Computed values

We ran r2SCAN+U on CaFe2O3 in Pmmn and found that its shear modulus is 63 GPa and its Young modulus is 160 GPa.